First-principles data

1. WSSe, sheet, +1.5% biaxial strain in its plane: PBE0@PBE (remark: doubtful) ionization energy 5.67 eV
2. ZrPtSe2Te2, two-dimensional (2D) nanosheet, isotropic in-plane strain of +3%: WC (remark: doubtful) ionization energy 5.06 eV